With DFT-LDA, we obtain for Mn2TiS6 (No. 164) (remark: doubtful: it includes the strain energy of another functional's geometry) a formation energy per atom of -0.89 eV atom⁻¹. With GGA-PBEsol, we obtain for SnNa2BrI3 (No. 107) (under 1.5 GPa) a m_h* (harmonic average over directions) of 0.080 m_e.